At the DFT (PBE) level, HfTiNb2Ge8 (No. 21) shows a near-Fermi-level density of states (DOS, window half-width ≈ 0.4 eV) of 0.346 states/eV per atom and a formation energy referenced to the F222 phases of TiNbGe4 and HfNbGe4 of 0.397 meV per atom.